Computed values

## LaLu3S4TeSe [P1]
r2SCAN results
effective mass of electrons: 0.45 m₀